Simulation summary

With PBEsol, we obtain for LuPd2Sn in Fm-3m (+1.5% shear deformation between [001] and [110]) (remark: without LO-TO splitting) a highest Γ-point phonon frequency of 144 cm-1.
Calculations on InSiTe3 in P-31m (uniaxial [1-100] strain of -1.6%) with MACE-MPA-0+D3(BJ) (machine-learned potential) yield a V/N of 30.6 Å³/atom.
With PBEsol+DMFT, we obtain for CdI2-type VI2 a max. long-lived d moment (PM state) of 3.023 μB and a largest instantaneous d-shell magnetic moment of 3.115 μB.
Calculations on Al2RuCu in Fm-3m (on the lattice of Ti2RuCu) with r2SCAN+rVV10 yield a density of states N(E) averaged over approximately E_F ± 0.2 eV of 0.415 states/eV per atom, a mean Fermi velocity ⟨v_F⟩ of 6.818 10⁵ m/s, a Drude ħω_p (rms average over x, y and z) of 6.213 eV and a (ρλ)_avg over directions of 9.493 10⁻¹⁶ Ω m².
With HSE06+D3(BJ), we obtain for GdFClI in R3m a lowest optical-branch frequency at the BZ center (negative for an imaginary mode) of 84.26 cm-1.
With PET-OMAD-S (machine-learned potential), we obtain for BaSrAu2P2 in P-3m1 (on the lattice of BaSrAg2P2) a lowest optical-branch frequency at the BZ center (negative for an imaginary mode) of 57.68 cm-1.
With PBEsol, we obtain for K2BaSrSb2 in P-4m2 an elastic Debye temperature θ_D of 163.9 K.
With AM05, we obtain for PbCdSSe in P63mc a m_h* (harmonic average over directions) of 0.801 m_e.